rutile-type silica, Cd replacing Si (Cd(Si)), substituted fraction x = 1/16; DFT-r2SCAN (remark: doubtful); ΔE_sub 10.9 eV
dicobalt silicide (Pnma, orthorhombic), Fe replacing Si (Fe(Si)), substituted fraction x = 1/8; DFT-PBEsol; ΔE_sub 2.0 eV
W2RuNi (P4/mmm, tetragonal), Cu replacing Ni (Cu(Ni)), substituted fraction x = 1/8; SOGGA; ΔE_sub 0.7 eV
InAl7As8 (Pmm2, orthorhombic), Pb replacing In (Pb(In)), substituted fraction x = 1/4; SOGGA (remark: doubtful: it includes the strain energy of another functional's geometry); ΔE_sub 1.5 eV
Cu2HgSiSeTe3 (Cm, monoclinic), Zn replacing Hg (Zn(Hg)), substituted fraction x = 1/4; DFT-PBEsol; ΔE_sub -0.4 eV
chromyl fluoride (P21/c, monoclinic), S replacing O (S(O)) (site 1 of 2), substituted fraction x = 1/16; SCAN+rVV10 (remark: doubtful: it includes the strain energy of another functional's geometry); ΔE_sub 2.0 eV
Ca2CoC2N2 (Ibam, orthorhombic), Ga replacing Co (Ga(Co)), substituted fraction x = 1/4; DFT-HSE06; ΔE_sub 2.4 eV
Ti4NiC2 (Cmcm, orthorhombic), Fe replacing Ni (Fe(Ni)), substituted fraction x = 1/6; OFR2 (remark: doubtful: it includes the strain energy of another functional's geometry); ΔE_sub 0.6 eV
ZrNbW4 (F-43m, cubic), Hf replacing Zr (Hf(Zr)), substituted fraction x = 1/4; MS1 (remark: doubtful: it includes the strain energy of another functional's geometry); ΔE_sub -0.1 eV
ZrWN (P4/nmm, tetragonal), F replacing N (F(N)), substituted fraction x = 1/8; PET-MAD-S 1.6 (machine-learned potential); ΔE_sub 0.3 eV
Y2VPO8 (I-4m2, tetragonal), Ge replacing P (Ge(P)), substituted fraction x = 1/4; DFT-HSE06 (remark: doubtful: it includes the strain energy of another functional's geometry); ΔE_sub 6.2 eV
TiV5Sn2 (P-4m2, tetragonal), Al replacing Sn (Al(Sn)), substituted fraction x = 1/8; PET-MAD-S 1.6 (machine-learned potential); ΔE_sub -0.2 eV
Ba2SrIn2As4 (P-1, triclinic), Ge replacing As (Ge(As)) (3-fold site), substituted fraction x = 1/16; PBEsol+D3(BJ) (remark: doubtful: it includes the strain energy of another functional's geometry); ΔE_sub 0.8 eV
Pt2BiSe3 (R-3m, rhombohedral), In replacing Bi (In(Bi)), substituted fraction x = 1/4; rev-vdW-DF2 (remark: doubtful: it includes the strain energy of another functional's geometry); ΔE_sub -0.6 eV
Ca2PdNi3As4 (P-4m2, tetragonal), Au replacing Pd (Au(Pd)), substituted fraction x = 1/4; r²SCAN+SOC (remark: doubtful: it includes the strain energy of another functional's geometry); ΔE_sub 0.7 eV
MnFe3 (P63/mmc, hexagonal), Ru replacing Fe (Ru(Fe)), substituted fraction x = 1/18; PET-OMat-S (machine-learned potential); ΔE_sub 0.2 eV
K2BaThS4 (P2/m, monoclinic), La replacing Th (La(Th)), substituted fraction x = 1/4; MACE-MPA-0 (machine-learned potential); ΔE_sub 0.5 eV
PdAg5 (Cmmm), Co substituting for Pd, 1 in 6; DFT-r2SCAN (remark: doubtful); ΔE_sub 1.4 eV
Hf3S4Se2, Y replacing Hf (Y(Hf)) in a sheet, substituted fraction x = 1/12; PET-OMat-S (machine-learned potential); ΔE_sub -0.2 eV
hexagonal vanadium diboride, Na replacing vanadium (Na(V)), substituted fraction x = 1/8; rMS-RPBEl (remark: doubtful: it includes the strain energy of another functional's geometry); ΔE_sub 3.8 eV
Sr2TiAlO6 (Fm-3m, cubic), Ba replacing Sr (Ba(Sr)), substituted fraction x = 1/8; BLYP (remark: doubtful: it includes the strain energy of another functional's geometry); ΔE_sub 0.6 eV
Ga4AlP2As3 (Imm2), Bi substituting for As (site 2 of 3), 1 in 15; DFT (LDA) (remark: doubtful: it includes the strain energy of another functional's geometry); ΔE_sub 1.4 eV
Cd5Zn2Se7 (R3m, rhombohedral), Te replacing Se (Te(Se)) (site 3 of 7), substituted fraction x = 1/21; TM (remark: doubtful: it includes the strain energy of another functional's geometry); ΔE_sub 0.3 eV
TaIrCoAl (R3m, rhombohedral), Ge replacing Al (Ge(Al)), substituted fraction x = 1/8; DFT-r2SCAN; ΔE_sub 2.0 eV
Ti5Pt3 (Cmmm, orthorhombic), Pd replacing Pt (Pd(Pt)) (next to 4 Pt and 8 Ti), substituted fraction x = 1/12; DFT-r2SCAN; ΔE_sub 0.9 eV
RhCo3PtAg (Cm, monoclinic), In replacing Ag (In(Ag)), substituted fraction x = 1/6; DFT-PBEsol; ΔE_sub -0.8 eV
titanium monosulfide (P-6m2, hexagonal), P replacing S (P(S)), substituted fraction x = 1/27; DFT-r2SCAN; ΔE_sub 1.0 eV
PbZrO3 (Pbam), Ga substituting for Pb (8-fold site), 1 in 8; DFT (LDA) (remark: doubtful: it includes the strain energy of another functional's geometry); ΔE_sub 0.8 eV
TiNbCN (I41md, tetragonal), Ta replacing Nb (Ta(Nb)), substituted fraction x = 1/8; DFT-HSE06; ΔE_sub -0.1 eV
KMo2O2Cl7 (C2/c, monoclinic), F replacing Cl (F(Cl)) (site 4 of 4), substituted fraction x = 1/14; DFT-PBEsol; ΔE_sub -1.8 eV
alpha-molybdenum diboride, Li replacing Mo (Li(Mo)), substituted fraction x = 1/18; rMS-RPBEl (remark: doubtful: it includes the strain energy of another functional's geometry); ΔE_sub -1.1 eV
CaZn (P63/mmc, hexagonal), Li replacing Zn (Li(Zn)) (site 2 of 2), substituted fraction x = 1/16; DFT-HSE06; ΔE_sub 0.6 eV